At the HSE06+D3 level, C18H16N4S2 [P21/c] shows a volume per atom of 10.2 A^3/atom.
According to r2SCAN, NbRhGe [Pnma] has a volume per atom of 15.4 A^3/atom.
According to r2SCAN, BaCaGe₂O₆ [P-1] (no spin) has a volume per atom of 14.9 A^3/atom.
At the HSE06 level, RuV₂O₅ [P2₁/c] shows a volume per atom of 10.1 A^3/atom.
According to r2SCAN, Sr₃O₂(SO₄) [P-1] has a volume per atom of 14.8 A^3/atom.
At the r2SCAN level, Ir2Si3 [Pmn21] shows a volume per atom of 14.8 A^3/atom.
According to r2SCANh, Ag₂MnCO₂F₅ [P-1] has a volume per atom of 14.2 A^3/atom.
According to r2SCAN+rVV10, Ga₂Ge₃Bi₅ [Pm] has a volume per atom of 28.8 A^3/atom.
At the r2SCAN level, Ca₃La₂N₄ [C2/m] shows a volume per atom of 17.8 A^3/atom.
According to r2SCAN+rVV10, MgRu₂Te₅ [P2₁/c] has a volume per atom of 24.5 A^3/atom.
At the r2SCAN+U level, LaTi3O6 [P63/mcm] shows a volume per atom of 13.1 A^3/atom.
According to r2SCAN+rVV10, AsTeF [P2] has a volume per atom of 22.7 A^3/atom.
According to r2SCAN+U, Zn₃FeO₄ [P1] has a volume per atom of 11.9 A^3/atom.
According to r2SCAN, Nb₄Si [P4₂/mmc] has a volume per atom of 16.9 A^3/atom.
According to r2SCAN+rVV10, IrP₂O₅ [C2/m] has a volume per atom of 13.1 A^3/atom.
At the r2SCAN level, TiVSi₄ [P4/mmm] shows a volume per atom of 13.3 A^3/atom.
According to r2SCAN, Hg₃Cd₄Te₆I₂ [Cm] has a volume per atom of 36.7 A^3/atom.
According to r2SCAN, MgRu [P321] has a volume per atom of 15.9 A^3/atom.
At the r2SCAN+rVV10 level, Sc₃Si₄Bi₃ [Pmmn] shows a volume per atom of 21.3 A^3/atom.
At the r2SCAN+U level, Mn₂FeMoO₆ [Pna2₁] shows a volume per atom of 11.7 A^3/atom.
At the r2SCAN level, Nb₇Ge₃ [Pnma] shows a volume per atom of 17.4 A^3/atom.
According to r2SCAN, InGa₃O₆ [P-3m1] has a volume per atom of 10.8 A^3/atom.
At the r2SCAN+U level, MnVO₂ [R-3m] shows a volume per atom of 10.5 A^3/atom.
At the r2SCAN+rVV10 level, ScVWO₇ [P2₁/c] shows a volume per atom of 12.5 A^3/atom.